Computed values

Within vdW-DF3-opt2, B2 V3 [P4/mbm] ((001) plane strained biaxially by +1.6%, remaining dimensions unchanged) is found to have an electronic density of states near the Fermi level (within about 0.2 eV) of 0.400 states/eV per atom, a strain energy of 9.962 meV/atom and a direction-averaged in-plane stress σip (positive for tension) of 9.835 GPa. Au1 Cd1 Y4 Zn2 [Pmm2] ((100) plane strained biaxially by +0.75%) was studied in PBEsol, where its electronic density of states near the Fermi level (within about 0.2 eV) equals 0.903 states/eV per atom, its strain energy equals 0.650 meV/atom and its direction-averaged in-plane stress σip (positive for tension) equals 0.663 GPa. Within PBEsol, Pd2Au3NiIn3 [P-62m] (at 5 GPa) is found to have an electronic density of states near the Fermi level (within about 0.2 eV) of 0.380 states/eV per atom. Within HISS, Al2 Mn1 V1 [P4/mmm] ((001) plane strained biaxially by -1.5%) is found to have an electronic density of states near the Fermi level (within about 0.2 eV) of 0.292 states/eV per atom, a degree of spin polarisation around EF of -71.05 % and a maximum local spin moment of 3.495 μB. Within LDA, Rh3In4 [R-3m] is found to have an electronic density of states near the Fermi level (within about 0.2 eV) of 0.489 states/eV per atom. Br5 Ir1 Rb2 [P4/mmm] was studied in PBEsol, where its electronic density of states near the Fermi level (within about 0.2 eV) equals 0.766 states/eV per atom. Within r²SCAN+rVV10, Mn6Si [R-3m] (remark: doubtful: the run may have ended in a false, metastable or unconverged electronic or spin state) is found to have an electronic density of states near the Fermi level (within about 0.2 eV) of 0.855 states/eV per atom, a degree of spin polarisation around EF of -51.18 % and a maximum local spin moment of 3.804 μB. Within r2SCAN, Nb1 Pt2 S1 Se5 [P3m1] is found to have an electronic density of states near the Fermi level (within about 0.2 eV) of 0.275 states/eV per atom. CoRuCuAl2 [P4mm] (+1.8% shear strain between [001] and [100]) was studied in HSE03, where its electronic density of states near the Fermi level (within about 0.2 eV) equals 0.539 states/eV per atom. Within PBEsol, C5 Si3 Ta1 W1 [P3m1] is found to have an electronic density of states near the Fermi level (within about 0.2 eV) of 0.239 states/eV per atom. Nb1 S5 Te1 W2 [Cm] ((010) plane strained biaxially by -1.5%, remaining dimensions unchanged) was studied in r²SCAN+D3(BJ), where its electronic density of states near the Fermi level (within about 0.2 eV) equals 0.343 states/eV per atom, its strain energy equals 4.280 meV/atom and its direction-averaged in-plane stress σip (positive for tension) equals -2.224 GPa. Within mBEEF, Co3 Pd2 Si5 [P4/mmm] (lattice fixed to that of Co3Ni2Si5) is found to have an electronic density of states near the Fermi level (within about 0.2 eV) of 0.552 states/eV per atom. Within LDA, Ag2 Tl1 [Cmcm] is found to have an electronic density of states near the Fermi level (within about 0.2 eV) of 0.275 states/eV per atom. Ge1 Ni5 Si1 [P4/mmm] was studied in r2SCAN, where its electronic density of states near the Fermi level (within about 0.2 eV) equals 0.249 states/eV per atom. Within PBEsol, Mo1 Si2 W3 [Fmm2] (+2% [100] uniaxial strain, lateral dimensions fixed) is found to have an electronic density of states near the Fermi level (within about 0.2 eV) of 0.640 states/eV per atom, a strain energy of 7.468 meV/atom and a uniaxial stress σ (positive in tension) of 8.177 GPa. Ga5 In1 Pd4 [Cm] (shear strain of +6.75% between the [010] and [100] directions) was studied in SCAN, where its electronic density of states near the Fermi level (within about 0.2 eV) equals 0.249 states/eV per atom. Within revTPSS, Cr5 Mo1 [Cmmm] is found to have an electronic density of states near the Fermi level (within about 0.2 eV) of 0.670 states/eV per atom. Within PBEsol, Li4 Pd1 [Immm] is found to have an electronic density of states near the Fermi level (within about 0.2 eV) of 0.342 states/eV per atom, a Hill-averaged shear modulus GH of 12.48 GPa, a Young's modulus (Voigt–Reuss–Hill average) of 32.87 GPa, a Poisson's ratio (Voigt–Reuss–Hill average) of 0.317, a speed of sound (longitudinal, polycrystalline) of 4.049 km s⁻¹ and a transverse elastic wave velocity in the polycrystal of 2.097 km s⁻¹. Within MN12-L, Ga1 Rh3 [I4/mmm] is found to have an electronic density of states near the Fermi level (within about 0.2 eV) of 0.471 states/eV per atom and a mean Fermi velocity ⟨vF⟩ of 3.129 10⁵ m/s. ZrScCu [P4/nmm] was studied in MS-PBEl, where its electronic density of states near the Fermi level (within about 0.2 eV) equals 1.123 states/eV per atom. B1 Ge1 Mn1 [P2_1/m] (lattice fixed to that of MnBSi) was studied in optPBE-vdW, where its electronic density of states near the Fermi level (within about 0.2 eV) equals 0.194 states/eV per atom. Within PBEsol, IrPd2 [I4/mmm] (at 4 GPa) is found to have an electronic density of states near the Fermi level (within about 0.2 eV) of 1.734 states/eV per atom and a mean Fermi velocity ⟨vF⟩ of 3.297 10⁵ m/s. LaIrAs [I41md] (-1.5% uniaxial strain along [100]) was studied in PBEsol (remark: doubtful: the average over energy may be far from the value at the Fermi level itself, and can even change the other way), where its electronic density of states near the Fermi level (within about 0.2 eV) equals 0.566 states/eV per atom. Within PBEsol, Ta4IrCu3 [Pmmm] (+0.75% uniaxial strain along [010]) is found to have an electronic density of states near the Fermi level (within about 0.2 eV) of 0.732 states/eV per atom, a strain energy of 0.237 meV/atom and a uniaxial stress σ (positive in tension) of 0.788 GPa.